Calculated properties

CdNbNi2 (space group #123) | r2SCAN+rVV10 | enthalpy of formation: -0.05 eV atom⁻¹